DFT results

Crystal	Case	Theory	Remark	0 K thermochemical limit for the reaction [eV]
e + InCl3(PH3) → Cl + InCl2(PH3)+ + 2e (dissociative ionization, gas phase)	-	PBE0-D3(BJ)//ωB97X-D3(BJ)	not checked against measurements	10.84
the gas-phase ion-pair formation e⁻ + c-C5F10 → C5F9⁺ (SMILES F[C]1C(F)(F)C(F)(F)C(F)(F)C1(F)F) + F⁻ + e⁻	parent molecule: decafluorocyclopentane	r²SCAN-D4//ωB97X-D3(BJ)	not checked against measurements	11.42
gas-phase dissociative ionization e⁻ + SiMe2Et → SiMe2⁺ + C2H5 + 2 e⁻	-	ωB97M-V//ωB97X-D3(BJ)	not checked against measurements	10.13
gas-phase dissociative ionization e⁻ + GeH2(thf) → GeH(thf)⁺ + H + 2 e⁻	thf: tetrahydrofuran	ωB97M-V//ωB97X-D3(BJ)	not checked against measurements	8.77
electron-impact ion-pair formation from gas-phase CHF2OCH3 yielding CHF2⁻ and rearranged OCH3⁺	parent molecule: difluoromethyl methyl ether	PBE0-D3(BJ)//ωB97X-D3(BJ)	not checked against measurements	10.96
gas-phase dissociative ionization e⁻ + C3H6 → allyl + H⁺ + 2 e⁻	parent molecule: propene, allyl: allyl radical	B2GP-PLYP-D3(BJ)//ωB97X-D3(BJ)	this method's mean absolute error is over its lab check's limit	17.22
gas-phase dissociative electron attachment e⁻ + TiCpMe3 → TiCpMe2 + CH3⁻	-	ωB97M-V//ωB97X-D3(BJ)	not checked against measurements	2.23
the gas-phase dissociative electron attachment e⁻ + OsO3F → OsO2F + O⁻	-	ωB97M-V//ωB97X-D3(BJ)	not checked against measurements	2.07